{"compound": "La6NO5", "space_group": "C2/m", "method": "DFT-HSE06", "near-Fermi-level density of states (DOS, window half-width ≈ 0.4 eV) [states/eV per atom]": 0.332}